Simulation summary

Fe3PdNi2 (C2/m), -1% biaxial strain in the (001) plane
functional: DFT-PBEsol
computed band gap: 0.00 eV

YLuSc$_2$O$_6$ (P$\bar{6}$m2)
functional: WC
computed band gap: 3.15 eV